Computed values

At the LAK level, titanium orthosilicate (TiSiO4) (#216) shows an E_form of -3.14 eV atom⁻¹. According to DFT (PBEsol), SrBaZr2O6 (#123) (sheared by +4.5% between the [001] and [100] axes) has an average nearest-neighbor distance of 2.235 Å, a distance from strontium to the closest atom in its first coordination shell of 2.803 Å and a longest Sr–X distance (X = first-shell neighbor) of 3.003 Å. According to r²SCAN+rVV10, ScSbSe2Te (#160) (remark: without LO-TO splitting) has a highest optical phonon frequency at Γ of 260 cm⁻¹. At the GFN1-xTB (tight binding) level, Si11C (#8) (sheared by +1.5% between the [010] and [001] axes) shows a density of electronic states g(E) within roughly 0.4 eV on either side of the Fermi level of 0.111 states/eV per atom, a strain energy per atom of 0.170 meV/atom and a shear stress τ of 0.253 GPa. At the DFT (PBEsol) level, rhombohedral bismuth (remark: doubtful) shows a density of electronic states g(E) within roughly 0.4 eV on either side of the Fermi level of 0.162 states/eV per atom. According to AM05, Mn2CoNi (#47) (biaxial ε∥ = -2%, (001) plane) has a net magnetization of 0.00 μB/atom. At the mBJ level, Ge3Si3N8 (#5) (+0.8% [001] uniaxial strain) shows a calculated minimum direct band gap of 4.103 eV. According to DFT-LDA, Mg2VO4 (#227) (sheared by +3.6% between the [001] and [110] axes) has a highest spin moment of any atom of 0.919 μ_B, a strain energy per atom of 3.629 meV/atom and a shear stress τ of 3.308 GPa. According to DFT-LDA, TiNbGa2 (#47) (biaxial ε∥ = -1.5%, (001) plane) has a density of electronic states g(E) within roughly 0.2 eV on either side of the Fermi level of 0.474 states/eV per atom, an average Fermi velocity of 4.927 10⁵ m/s, a strain energy per atom of 6.906 meV/atom and a mean in-plane normal stress in the tension-positive convention of -4.585 GPa. According to HSE06 hybrid DFT, ScGa3O6 (#8) (biaxial ε∥ = +2.4%, (001) plane) has a calculated minimum direct band gap of 4.448 eV. At the CHGNet 0.3.0+D3(BJ) (machine-learned potential) level, marcasite-type osmium diphosphide (+1.6% [010] uniaxial strain) shows a strain energy per atom of 1.043 meV/atom and a uniaxial stress (tension positive) of 1.720 GPa. According to DFT (PBEsol), Cr2Tl (#139) (+1.5% [001] uniaxial strain) has a lowest optical phonon frequency at Γ (imaginary shown as negative) of 120.2 cm⁻¹. At the r2SCAN meta-GGA level, HfNbTi2Si4 (#47) (at a pressure of 2.5 GPa) shows an a of 3.629 Å, a b-axis length of 4.454 Å, a c of 7.552 Å, a ρ of 6.522 g/cm³, an average nearest-neighbor distance of 2.593 Å and a distance from silicon to the closest atom in its first coordination shell of 2.559 Å. According to r²SCAN+D3(BJ), TaW3S8 (#187) has a cell volume per atom of 18.3 Å^3/atom. At the PBE0@PBE level, Zr3GeO8 (#47) shows a calculated minimum direct band gap of 3.868 eV. At the DFT (PBEsol) level, Cd2ZnSeTe2 (#156) shows a calculated minimum direct band gap of 0.343 eV. According to PBE0@PBE, Hf3ZrO8 (Cmmm) has a calculated VBM–CBM gap of 6.11 eV. According to DFT (PBE), PbAl2ZrO6 (#155) (remark: doubtful: it includes the strain energy of another functional's geometry) has an E_form of -2.54 eV atom⁻¹. According to DFT (PBE), Zr4V4W3Re (#12) has a cell volume per atom of 17.5 Å^3/atom. At the mBJ level, KBaSnBiO6 (F-43m) (at 12 GPa) (remark: doubtful: the gap is so narrow that the bands may be inverted) shows a directional harmonic mean hole mass ⟨1/mh*⟩⁻¹ of 1.372 m₀. According to PW91, rutile tantalum dioxide (#136) has a density of electronic states g(E) within roughly 0.2 eV on either side of the Fermi level of 0.422 states/eV per atom. According to DFT (PBE), Mn2SSe (#166) (biaxial ε∥ = +3%, (0001) plane) has a net magnetization of 0.00 μB/atom. At the HSE06@PBE level, wurtzite AlN (P63mc) (+0.5% uniaxial strain along [1-100]) shows a calculated VBM–CBM gap of 5.50 eV. Measurements on unstrained AlN (wurtzite, P63mc) find a band gap of 6.2 eV (300 K, direct). At the DFT (PBE) level, AgOsCa2O6 (#225) shows a ρ of 5.680 g/cm³, an average nearest-neighbor distance of 2.135 Å and an a of 8.216 Å.